First-principles data

Formula  Space group  Case  Functional  Result
1T-PtSe2  P-3m1  sheet, 2 layers  PBE+D3(BJ)  cleavage energy 0.71 J m-2
InCl  Cmcm  neutral In vacancy, 24-atom cell, In-rich growth conditions  DFT-r2SCAN  formation energy 0.93 eV